Simulation summary

Ti4CON2 (P2/m)
functional: r2SCAN
Ti–N nearest-neighbor distance: 2.06 Å
Ti–C nearest-neighbor distance: 2.12 Å
Ti–O nearest-neighbor distance: 2.20 Å

Au8Sn2Si (C2/m, #12)
functional: r2SCAN
main component Vzz of the EFG tensor at Sn: 6.45 ×10²¹ V/m²
EFG asymmetry parameter η at the Sn site: 0.37
main component Vzz of the EFG tensor at Si: 1.29 ×10²¹ V/m²
EFG asymmetry parameter η at the Si site: 0.81

TaMo3Ga2C2 (P3m1, #156)
functional: r2SCAN
bare intraband plasma frequency ħω_p: 4.65 eV
smallest principal Drude plasma energy ħω_p: 2.57 eV
lowest-energy plasmon: 22.38 eV
absorptance averaged over the solar spectrum in the opaque limit: 43 %
daylight transmittance of a 10 nm film: 30 %
bandwidth of hyperbolic dispersion: 0.00 eV

Ac2TeS2 (P-3m1)
functional: r2SCAN+rVV10
calculated electronic band gap: 2.59 eV

Nb3WMo2 (Imma)
functional: r2SCAN
average volume of niobium atoms by Bader partitioning: 14.8 Å^3
average volume of tungsten atoms by Bader partitioning: 19.7 Å^3
average volume of molybdenum atoms by Bader partitioning: 18.1 Å^3

calcium pyroborate (P21/c, #14)
functional: r2SCAN
band-gap shift per unit pressure: 51.2 meV/GPa
calculated band gap volume deformation potential: -4.60 eV
calculated hydrostatic deformation potential of the lowest direct gap (dE/d ln V): -4.67 eV
modulus of hydrostatic compression: 89.7 GPa

Ca2LaAg2 (P4/mbm, #127)
functional: r2SCAN
maximum ρλ over the transport axes: 37.9 ×10⁻¹⁶ Ω m²

C16H14Ag4I5N (Pc, #7)
functional: r2SCAN+rVV10
volume per atom: 14.6 Å^3/atom